Calculated properties

With mBJ, we obtain for Be4 Cd1 S5 (space group I-4m2) (remark: doubtful) a directional harmonic mean hole mass ⟨1/m_h*⟩⁻¹ of 0.881 m_0.